Computed values

Within G0W0 with spin-orbit coupling, As4BeGa2Si (I-4, No. 82) is found to have a theoretical band gap of 1.80 eV.